Calculated properties

gas-phase dissociation SbCl2(OtBu) → SbCl2 + OtBu
functional: r2SCAN-D4//ωB97X-D3(BJ)
remark: not checked against measurements
bond dissociation energy at 0 K: 2.94 eV

the gas-phase dissociation V(NtBu)Br3 → V(NtBu)Br2 + Br
functional: PBE0-D3(BJ)//ωB97X-D3(BJ)
remark: not checked against measurements; the double hybrid and the other functionals disagree
bond dissociation energy at 0 K: 2.83 eV

gas-phase dissociation ScH(NMe2)2 → ScH(NMe2) + NMe2
functional: CCSD(T)//ωB97X-D3(BJ)
remark: not checked against measurements
bond dissociation energy at 0 K: 4.04 eV

gas-phase dissociation Ti(SiH3)(NMe2)3 → Ti(SiH3)(NMe2)2 + NMe2
functional: B2GP-PLYP-D3(BJ)//ωB97X-D3(BJ)
remark: not checked against measurements
bond dissociation energy at 0 K: 3.89 eV

the gas-phase dissociation As(NEtMe)2(OH) → As(NEtMe)(OH) + NEtMe
functional: B2GP-PLYP-D3(BJ)//ωB97X-D3(BJ)
remark: not checked against measurements
bond dissociation energy at 0 K: 2.56 eV

gas-phase dissociation TiCl3(Me-amd) → TiCl3 + Me-amd, Me-amd: N,N'-dimethylacetamidinato
functional: PBE0-D3(BJ)//ωB97X-D3(BJ)
remark: not checked against measurements
bond dissociation energy at 0 K: 3.46 eV

gas-phase dissociation GeEt2Cl2 → GeEt2Cl + Cl
functional: CCSD(T)//ωB97X-D3(BJ)
remark: not checked against measurements
bond dissociation energy at 0 K: 4.33 eV

gas-phase TaF4(OH) fragmenting into TaF3(OH) and atomic fluorine
functional: CCSD(T)//ωB97X-D3(BJ)
remark: not checked against measurements
bond dissociation energy at 0 K: 6.04 eV